Simulation summary

Calculations on thermal atomic layer deposition of Ni<sub>2</sub>Al<sub>3</sub> from sequential pulses of Ni(CH<sub>2</sub>CHCH<sub>2</sub>)<sub>2</sub> and AlH<sub>3</sub>(N(CH<sub>3</sub>)<sub>3</sub>) on the Al-terminated Ni<sub>2</sub>Al<sub>3</sub>(10-11) surface (doses: 10 Pa for 2 s then 100 Pa for 10 s, with 5 s purges) with a mean-field microkinetic model on optB88-vdW//rev-vdW-DF2 (worse than guessing on published processes) (remark: this model missed its lab check; growth from the precursor alone may be false; the precursor already loosens a ligand as it lands; the model has no sink for the precursor's carbon, so any that stays limits growth; the cycles deposit an excess of the co-reactant's metal, off the film's composition, with solid C favoured; the co-reactant alone keeps depositing its own metal) yield a net Al growth per cycle (100 °C) of 1300 atoms/nm² and a net Ni growth per cycle (100 °C) of 0.79 atoms/nm².